| formula | functional | remark | result |
|---|---|---|---|
| crystalline Ta3TiN4 gate on a-ZrO2, interfacial oxygen 7 nm⁻² | DFT-r2SCAN | a learned potential made the glass; this method failed its lab check | effective gate work function φ_m,eff 4.905 eV |
| In(101) coating on CrB-structured TaB(111) | r2SCAN+rVV10 | - | work of separation W_sep 2.28 J/m^2; work of adhesion W_ad (at most 2γ_metal) 1.03 J/m^2; angle of contact 0 deg; film–substrate separation 2.16 angstrom |
| TeO2(101) [P41212] grown on SiC(110) [F-43m] | r2SCAN+rVV10 | - | work of separation W_sep 2.15 J/m^2; closest atomic contact across the interface 1.65 angstrom; interface dipole -0.91 eV |
| NiAl(110) coating on TiO2-terminated cubic perovskite-structured BaTiO3(001) | r2SCAN+rVV10 | this method failed a lab check: a work of adhesion's change between two substrates | work of separation W_sep 1.54 J/m^2; work of adhesion W_ad (at most 2γ_metal) 1.54 J/m^2; angle of contact 103 deg |